At the rev-vdW-DF2 level, PtTa2S2Se4 (C2/m) shows an E_f of -0.79 eV/atom.
According to DFT-PBEsol, Ta2WTiC4 (I-4m2) has an E_f of -0.59 eV/atom.
At the DFT-r2SCAN level, ScNaV2O7 (C2) shows an E_f of -2.89 eV/atom.
At the optB86b-vdW level, CdSnAt4 (P21/m) (remark: doubtful: it includes the strain energy of another functional's geometry) shows an E_f of -0.59 eV/atom.
At the r2SCAN+D3(BJ) level, AlGaSn2Te2 (P2/m) shows an E_f of -0.23 eV/atom.
At the rev-vdW-DF2 level, a two-dimensional structure of As5P (Aem2) (1-layer-thick film) shows an E_f of 0.18 eV/atom.
At the HSE06+D3(BJ) level, In7GaTe4Se4 (Pm) shows an E_f of -0.46 eV/atom.
According to SevenNet-0 (machine-learned potential), Pd2Cu7 (P-31m) has an E_f of -0.05 eV/atom.
At the rev-vdW-DF2 level, Sc8Se6Te5S (Pm) shows an E_f of -1.50 eV/atom.
According to DFT-r2SCAN, orthorhombic perovskite LaGaO3 has an E_f of -2.97 eV/atom.
According to DFT-r2SCAN, SrYLuF8 (C2) has an E_f of -4.41 eV/atom.
According to DFT-PBEsol, Cu3Ga8Ge4 (C2) has an E_f of 0.00 eV/atom.
At the PET-MAD-S 1.6 (machine-learned potential) level, V2Al2B (Amm2) shows an E_f of -0.14 eV/atom.
At the r2SCAN+D3(BJ) level, VSnS4 (C2/m) (remark: doubtful: it includes the strain energy of another functional's geometry) shows an E_f of -0.71 eV/atom.
At the DFT-PBEsol level, Mg2IrSi2 (P4/mbm) shows an E_f of -0.49 eV/atom.
At the PET-MAD-S 1.6 (machine-learned potential) level, NaCdAs (Pnma) shows an E_f of -0.51 eV/atom.